Relaxed structures from a DFT study of As on In's site at the P core of the 30° Shockley partial in InP (F-43m)

They can include metastable forms and reference structures, such as a clean host or a free molecule. Learned potentials proposed many of the starting structures, and made any amorphous part.

The defect in the dipole's cell (AsIn287P288, charge -2), relaxed in r2SCAN:
576
Lattice="22.3452 -20.4671 0.9988 21.172 20.4671 -0.9253 0 0 16.707" pbc="T T T"
P 13.01 9.781 -0.42
In 27.549 7.226 -0.251
In 15.436 10.624 -0.284
In 29.914 10.65 -0.326
P 17.884 6.368 -0.245
P 25.144 6.377 -0.195
In 20.299 7.215 -0.2
P 20.287 9.775 -0.205
P 27.517 9.782 -0.242
In 22.7 10.628 -0.194
P 15.472 13.189 -0.249
In 17.896 14.039 -0.163
In 25.12 14.046 -0.168
P 22.711 13.186 -0.142
P 17.971 16.598 -0.062
P 25.118 16.598 -0.044
In 20.396 17.47 -0.03
In 27.996 -2.979 0.222
In 13.42 -2.9 0.174
In 11.121 -6.447 0.415
P 32.98 -3.741 0.364
In 32.954 -6.323 0.476
P 11.015 -3.888 0.49
P 8.729 -7.28 0.668
In 6.32 -2.946 0.886
In 35.421 -2.93 0.854
P 6.354 -0.399 1.044
P 42.957 -0.438 1.132
In 4.027 0.48 1.079
In 40.565 0.423 1.185
P 35.622 -0.398 1.289
P 4.398 3.017 1.271
In 6.871 3.813 1.323
P 6.926 6.379 1.422
In 35.927 3.888 1.52
P 35.973 6.438 1.553
In 9.373 7.185 1.588
In 11.799 10.663 1.649
P 11.862 2.898 1.691
P 33.522 3.128 1.692
P 14.235 6.366 1.74
In 31.15 7.296 1.71
P 31.134 9.84 1.745
In 14.272 3.796 1.801
P 28.765 6.391 1.831
In 16.657 7.211 1.832
P 16.653 9.775 1.816
P 19.162 2.965 1.924
P 26.427 2.971 1.949
In 28.825 3.831 1.887
P 21.516 6.366 1.895
In 23.927 7.215 1.893
P 23.899 9.771 1.893
In 19.072 10.624 1.88
In 26.308 10.619 1.857
P 19.094 13.184 1.929
P 26.292 13.171 1.912
P 31.268 -0.452 1.974
In 12.219 0.359 2.044
In 21.574 3.808 1.951
In 21.51 14.041 1.955
P 16.864 -0.429 2.076
P 24.175 -0.442 2.086
In 19.273 0.409 2.072
In 26.572 0.417 2.059
P 21.551 16.599 2.067
In 23.956 17.476 2.062
P 21.924 -3.838 2.226
In 17.021 -2.976 2.225
In 24.335 -2.993 2.246
P 9.859 -0.646 2.182
P 19.529 -17.484 2.303
In 21.938 -16.618 2.26
P 22.011 -14.06 2.333
In 24.429 -13.21 2.34
P 19.584 -7.238 2.324
In 21.993 -6.391 2.314
P 14.607 -3.826 2.283
P 29.236 -3.839 2.342
In 33.511 0.662 2.335
In 17.204 -13.189 2.392
P 24.451 -10.65 2.359
P 17.205 -10.638 2.406
In 19.612 -9.79 2.358
In 26.874 -9.811 2.406
P 26.862 -7.25 2.367
In 14.729 -6.374 2.394
In 29.284 -6.397 2.446
In 31.656 -2.951 2.388
P 31.732 -10.696 2.546
In 12.365 -9.768 2.534
P 12.32 -7.21 2.539
P 34.168 -7.223 2.592
In 9.909 -3.128 2.684
In 7.516 -6.443 2.769
In 36.602 -6.404 2.827
P 7.505 -3.905 2.898
P 36.663 -3.842 2.926
In 39.111 -3.011 3.034
In 7.712 0.434 3.067
P 2.932 -0.433 3.18
In 0.556 0.44 3.206
P 39.372 -0.461 3.258
In 36.981 0.37 3.359
P 8.094 2.954 3.434
P 37.099 2.954 3.571
In 10.58 3.701 3.723
P 10.579 6.297 3.71
In 34.774 7.284 3.65
In 32.381 3.99 3.808
P 32.348 6.517 3.801
In 12.996 7.197 3.811
P 13.006 9.778 3.76
P 15.515 2.958 3.934
P 17.882 6.367 3.935
In 27.554 7.233 3.923
P 27.524 9.787 3.935
In 15.431 10.627 3.894
In 29.926 10.654 3.851
P 15.459 13.194 3.93
P 22.808 2.966 4.045
P 30.037 2.97 3.962
In 17.936 3.805 4.001
In 25.209 3.818 4.029
P 25.149 6.375 3.978
In 20.3 7.213 3.979
P 20.284 9.773 3.971
In 22.698 10.627 3.986
P 22.709 13.186 4.037
In 17.884 14.036 4.021
In 25.117 14.047 4.017
P 20.556 -0.438 4.145
In 30.124 0.39 4.1
P 17.942 16.595 4.135
P 25.154 16.606 4.126
P 27.736 -0.45 4.182
In 15.661 0.404 4.18
In 22.952 0.412 4.154
In 20.361 17.464 4.167
P 18.286 -3.838 4.3
In 20.69 -2.989 4.295
P 13.238 -0.444 4.297
P 23.121 -17.469 4.353
In 18.318 -16.63 4.4
In 25.545 -16.603 4.363
P 25.629 -14.046 4.44
In 20.802 -13.21 4.426
P 20.819 -10.651 4.444
In 23.232 -9.801 4.443
P 23.213 -7.244 4.409
In 18.367 -6.388 4.406
In 25.631 -6.403 4.442
P 25.568 -3.848 4.351
In 13.485 -2.987 4.423
In 27.985 -2.993 4.402
P 18.394 -14.068 4.466
In 28.063 -13.215 4.5
P 28.095 -10.648 4.509
In 15.998 -9.79 4.499
P 15.964 -7.241 4.462
P 32.994 -3.73 4.539
P 13.595 -10.639 4.587
In 30.527 -9.803 4.613
P 30.537 -7.225 4.555
In 11.135 -6.408 4.681
In 32.957 -6.316 4.651
P 8.736 -7.266 4.834
P 11.105 -3.848 4.777
In 6.393 -3.01 5.02
In 35.461 -2.972 5.027
In 33.594 0.654 5.133
P 6.613 -0.45 5.191
In 4.214 0.44 5.237
P 42.871 -0.443 5.344
In 40.485 0.428 5.399
P 4.423 2.997 5.443
P 35.839 -0.472 5.493
In 6.869 3.831 5.511
P 6.927 6.393 5.599
In 35.953 3.894 5.673
P 35.98 6.44 5.724
In 9.37 7.198 5.771
In 11.799 10.669 5.827
P 11.832 2.88 5.9
P 33.565 3.104 5.866
P 14.227 6.35 5.925
In 31.141 7.296 5.91
P 31.134 9.835 5.928
In 14.268 3.777 6.002
In 28.813 3.831 6.029
P 28.758 6.39 6.006
In 16.652 7.206 6.012
P 16.65 9.772 5.991
In 26.315 10.623 6.034
P 19.191 2.974 6.1
P 26.417 2.97 6.122
In 21.598 3.819 6.128
P 21.528 6.375 6.071
In 23.938 7.22 6.067
P 23.907 9.776 6.069
In 19.071 10.621 6.058
P 19.097 13.181 6.104
P 26.306 13.175 6.09
In 21.512 14.042 6.134
P 16.989 -0.442 6.221
P 31.468 -0.381 6.178
In 19.372 0.421 6.227
P 21.57 16.6 6.236
In 23.98 17.477 6.233
P 24.149 -0.446 6.264
In 26.537 0.416 6.252
In 21.917 -16.612 6.445
P 21.923 -3.839 6.394
In 17.115 -2.993 6.403
In 24.333 -2.996 6.419
P 19.506 -17.479 6.485
P 22 -14.054 6.516
In 24.417 -13.196 6.526
P 24.447 -10.637 6.54
In 19.614 -9.792 6.534
P 19.584 -7.239 6.497
P 26.868 -7.235 6.546
In 21.993 -6.392 6.489
P 14.734 -3.872 6.468
P 29.259 -3.814 6.516
In 12.098 0.379 6.485
In 17.211 -13.19 6.564
P 17.207 -10.639 6.581
In 26.873 -9.798 6.587
In 14.774 -6.419 6.569
In 29.292 -6.377 6.62
In 31.682 -2.906 6.563
P 31.731 -10.688 6.722
In 12.391 -9.852 6.699
P 12.389 -7.318 6.691
P 34.165 -7.22 6.769
In 7.54 -6.45 6.95
In 9.927 -3.105 6.943
In 36.6 -6.406 7.019
P 7.528 -3.908 7.083
P 36.65 -3.847 7.136
In 39.09 -2.996 7.231
P 2.977 -0.429 7.297
In 0.593 0.439 7.339
In 7.671 0.441 7.359
P 39.304 -0.442 7.488
In 36.915 0.456 7.616
P 8.091 2.968 7.611
P 9.943 -0.633 7.749
P 37.095 3.012 7.765
In 34.772 7.256 7.835
In 10.58 3.726 7.944
P 10.578 6.316 7.888
P 13.01 9.787 7.936
In 32.363 3.902 7.958
P 32.355 6.454 7.97
In 12.999 7.207 7.995
In 29.922 10.652 8.032
P 15.559 2.971 8.111
P 29.996 3 8.129
P 17.899 6.386 8.111
In 27.555 7.226 8.104
P 20.293 9.784 8.149
P 27.524 9.781 8.113
In 15.438 10.627 8.074
P 15.473 13.191 8.107
In 30.173 0.453 8.207
P 22.819 2.972 8.228
In 17.968 3.829 8.175
In 25.221 3.824 8.211
P 25.149 6.379 8.158
In 20.315 7.227 8.155
In 22.706 10.633 8.163
P 22.715 13.19 8.214
In 17.898 14.041 8.197
In 25.125 14.044 8.193
P 20.57 -0.432 8.341
P 27.779 -0.433 8.331
In 15.871 0.43 8.326
In 22.961 0.418 8.346
P 17.976 16.599 8.301
P 25.158 16.598 8.301
In 20.403 17.468 8.348
P 13.54 -0.494 8.388
P 23.127 -17.469 8.521
In 25.553 -16.609 8.531
P 18.332 -3.842 8.495
P 25.571 -3.836 8.528
In 20.724 -2.984 8.48
In 18.326 -16.614 8.591
P 25.629 -14.05 8.61
In 20.8 -13.2 8.611
P 20.817 -10.642 8.626
In 23.231 -9.793 8.626
P 23.212 -7.235 8.589
In 18.379 -6.394 8.589
In 25.632 -6.393 8.62
In 13.577 -3.047 8.583
In 27.991 -2.979 8.573
P 18.391 -14.054 8.651
In 28.062 -13.216 8.682
P 28.093 -10.649 8.687
In 15.999 -9.807 8.681
P 15.982 -7.259 8.654
P 30.531 -7.222 8.731
P 32.977 -3.738 8.718
P 13.598 -10.668 8.783
In 30.521 -9.797 8.789
In 11.205 -6.573 8.821
In 32.953 -6.32 8.829
P 11.261 -4.066 8.818
P 8.758 -7.279 9.01
In 6.385 -2.994 9.199
In 35.417 -2.927 9.209
P 6.436 -0.437 9.389
In 4.097 0.466 9.43
P 42.95 -0.44 9.509
P 35.618 -0.395 9.645
In 40.561 0.426 9.55
P 4.413 3.009 9.622
In 6.877 3.823 9.7
P 6.928 6.389 9.78
In 35.926 3.886 9.881
P 35.972 6.435 9.92
In 9.367 7.214 9.948
P 10.041 -0.672 10.001
P 33.52 3.128 10.048
In 11.801 10.673 10.005
P 11.898 2.904 10.053
P 14.251 6.378 10.097
In 31.148 7.294 10.066
P 31.14 9.835 10.103
In 14.303 3.809 10.176
In 28.825 3.83 10.243
P 28.765 6.39 10.189
In 16.671 7.225 10.192
In 23.944 7.233 10.248
P 16.664 9.788 10.171
P 23.919 9.79 10.247
In 19.083 10.635 10.238
In 26.328 10.642 10.21
P 31.262 -0.451 10.329
P 19.196 2.983 10.283
P 26.428 2.973 10.306
In 21.601 3.829 10.306
P 21.535 6.386 10.25
P 19.109 13.196 10.286
P 26.334 13.195 10.261
In 21.527 14.052 10.315
P 17.017 -0.431 10.445
P 24.176 -0.437 10.447
In 12.331 0.374 10.441
In 19.388 0.431 10.432
In 26.574 0.418 10.415
P 21.608 16.609 10.427
In 24.035 17.473 10.432
In 21.934 -16.615 10.623
P 21.93 -3.831 10.591
In 17.143 -2.981 10.583
In 24.34 -2.989 10.604
P 19.525 -17.479 10.662
P 22.005 -14.056 10.693
In 24.424 -13.207 10.705
P 24.446 -10.647 10.718
In 19.61 -9.787 10.718
P 19.585 -7.234 10.688
P 26.856 -7.244 10.724
In 14.777 -6.413 10.749
In 21.994 -6.385 10.672
P 14.78 -3.873 10.662
P 29.23 -3.836 10.697
In 31.65 -2.95 10.741
In 33.505 0.662 10.691
In 17.201 -13.188 10.752
P 17.203 -10.636 10.772
In 26.869 -9.805 10.767
In 29.279 -6.394 10.801
P 31.73 -10.674 10.896
In 12.397 -9.85 10.897
P 12.404 -7.325 10.91
P 34.168 -7.215 10.945
In 10.091 -3.144 10.872
In 7.567 -6.41 11.119
In 36.603 -6.399 11.182
P 7.636 -3.868 11.208
P 36.662 -3.839 11.28
In 7.962 0.407 11.297
In 39.11 -3.01 11.391
P 2.989 -0.433 11.531
P 39.364 -0.46 11.617
In 0.601 0.436 11.558
In 36.976 0.373 11.718
P 8.171 2.942 11.753
P 37.097 2.957 11.933
P 10.592 6.336 12.044
In 34.777 7.28 12.026
In 10.64 3.749 12.111
P 13.015 9.793 12.111
In 32.38 3.991 12.164
P 32.348 6.518 12.157
In 13.011 7.214 12.171
In 29.941 10.697 12.203
P 15.543 2.967 12.29
P 30.036 2.971 12.318
P 17.9 6.385 12.291
P 25.159 6.389 12.334
In 20.314 7.231 12.334
In 27.562 7.253 12.279
P 20.303 9.791 12.326
P 27.541 9.809 12.289
In 15.439 10.638 12.25
In 22.717 10.647 12.34
P 15.466 13.203 12.282
P 22.816 2.977 12.406
In 17.947 3.823 12.354
In 25.216 3.83 12.387
P 22.745 13.208 12.391
In 17.892 14.043 12.374
In 25.158 14.075 12.365
P 20.577 -0.428 12.54
P 27.731 -0.449 12.542
In 15.73 0.404 12.494
In 22.968 0.422 12.527
In 30.12 0.391 12.457
P 17.957 16.601 12.484
P 25.286 16.633 12.49
In 20.382 17.465 12.511
P 13.365 -0.431 12.6
P 23.136 -17.471 12.705
In 25.565 -16.617 12.721
P 18.313 -3.831 12.701
P 25.563 -3.843 12.714
In 13.489 -2.984 12.68
In 20.71 -2.98 12.673
In 18.315 -16.626 12.759
P 18.39 -14.064 12.828
P 25.636 -14.056 12.793
In 20.798 -13.205 12.786
P 20.814 -10.646 12.805
In 23.228 -9.796 12.802
P 23.209 -7.239 12.77
In 18.37 -6.381 12.776
In 25.628 -6.399 12.802
In 27.982 -2.992 12.761
In 28.069 -13.22 12.865
P 28.097 -10.651 12.864
In 15.999 -9.782 12.87
P 15.971 -7.236 12.853
P 30.536 -7.222 12.908
In 11.197 -6.305 12.937
P 32.991 -3.728 12.891
P 13.602 -10.648 12.983
In 30.526 -9.798 12.971
In 32.956 -6.314 13.005
P 11.149 -3.803 13.03
P 8.795 -7.223 13.181
In 6.568 -2.978 13.374
In 35.457 -2.971 13.379
P 6.787 -0.42 13.482
In 33.591 0.655 13.489
In 4.337 0.416 13.563
P 42.884 -0.442 13.681
In 40.496 0.428 13.746
P 35.834 -0.472 13.848
P 4.46 2.981 13.789
In 6.917 3.782 13.848
P 6.949 6.359 13.943
In 35.952 3.898 14.036
P 35.98 6.445 14.098
In 9.383 7.195 14.122
P 11.833 2.807 14.192
P 33.564 3.106 14.221
In 11.801 10.67 14.18
In 11.335 0.113 14.284
In 14.217 3.743 14.343
P 14.234 6.339 14.269
In 31.143 7.312 14.262
P 16.657 9.776 14.344
P 31.135 9.852 14.28
In 28.814 3.838 14.384
P 21.534 6.383 14.426
P 28.761 6.398 14.36
In 16.647 7.208 14.363
In 23.944 7.235 14.422
P 23.924 9.795 14.423
In 19.076 10.626 14.411
In 26.334 10.658 14.384
P 26.35 13.221 14.443
P 31.467 -0.381 14.532
P 19.185 2.979 14.458
P 26.418 2.974 14.479
In 21.592 3.824 14.484
P 19.108 13.187 14.455
In 21.524 14.049 14.48
P 16.949 -0.426 14.609
P 24.147 -0.442 14.639
In 19.333 0.424 14.605
In 26.535 0.419 14.615
P 21.596 16.607 14.577
In 24.014 17.484 14.559
P 19.514 -17.479 14.836
In 21.926 -16.616 14.795
P 14.665 -3.824 14.829
P 21.921 -3.835 14.777
In 17.056 -2.975 14.766
In 24.331 -2.993 14.787
P 22.005 -14.056 14.866
In 17.209 -13.182 14.927
In 24.422 -13.199 14.875
P 24.451 -10.64 14.891
In 19.611 -9.784 14.897
In 26.876 -9.8 14.942
P 19.58 -7.232 14.87
P 26.87 -7.237 14.9
In 14.745 -6.361 14.935
In 21.989 -6.388 14.853
P 29.26 -3.815 14.871
In 31.682 -2.907 14.918
P 17.205 -10.631 14.952
P 12.349 -7.239 15.033
In 29.294 -6.379 14.977
P 31.734 -10.689 15.075
In 12.376 -9.782 15.061
P 34.166 -7.219 15.122
In 7.599 -6.397 15.295
In 36.601 -6.405 15.37
P 36.651 -3.846 15.485
As 9.787 -2.772 15.532
P 7.616 -3.827 15.557
In 39.091 -2.996 15.575
P 3.011 -0.421 15.607
In 0.618 0.436 15.666
P 39.309 -0.443 15.832
In 7.739 0.39 15.753
In 36.919 0.452 15.967
P 8.109 2.935 15.966
P 37.1 3.007 16.118
In 10.608 3.687 16.215
P 10.583 6.293 16.234
In 34.762 7.293 16.194
In 32.365 3.91 16.311
P 32.355 6.463 16.321
In 12.997 7.197 16.329
P 13.212 -0.407 16.54
P 15.516 2.942 16.453
P 29.999 3.004 16.482
In 17.92 3.803 16.523
In 15.612 0.368 16.644
In 30.177 0.456 16.562
P 22.808 2.968 16.584
In 25.212 3.82 16.565
P 9.837 -0.692 16.67
P 20.53 -0.433 16.717
P 27.785 -0.433 16.686
In 22.929 0.413 16.712
In 20.679 -2.984 16.846
P 23.141 -17.473 16.868
In 18.331 -16.617 16.941
In 25.57 -16.615 16.867
P 23.218 -7.239 16.943
P 18.274 -3.828 16.867
P 25.578 -3.838 16.885
P 18.397 -14.058 17.003
P 25.639 -14.055 16.954
In 20.805 -13.203 16.961
In 28.077 -13.232 17.019
P 28.099 -10.662 17.035
P 20.823 -10.645 16.978
In 15.986 -9.779 17.041
In 23.236 -9.796 16.977
P 15.951 -7.229 17.018
In 18.355 -6.378 16.952
In 25.636 -6.395 16.974
P 13.577 -10.62 17.145
In 30.527 -9.807 17.144
P 30.534 -7.23 17.085
